Simulation summary

clean platinum (111) surface, ordered monolayer of the thiol C7H8S (R-SH → RS* + ½ H2, R = benzyl); optB88-vdW on rev-vdW-DF2 geometries (remark: this kind of calculation missed its lab check); packing density with the lowest energy per molecule among 3.75, 4.28 and 5: 3.75 molecules/nm²
O_i in amorphous InGaZnO4 generated with a cooling rate of 270 K/ps, at a site where it rests at charge 0 as a peroxide ion, with O bonded to Zn at 2.01 Å, Zn at 2.05 Å, In at 2.34 Å, and O bonded to Zn at 2.06 Å, Ga at 2.14 Å; hybrid DFT (HSE06) (remark: a learned potential made the glass; not checked against measurements, and a related check on crystals missed; a single hole may be bound too weakly; one site in one model; a lower form of another sort isn't counted); (2−/−) thermodynamic transition level below the conduction band edge: 1.49 eV; (2−/−) thermodynamic transition level above the valence band edge: 0.91 eV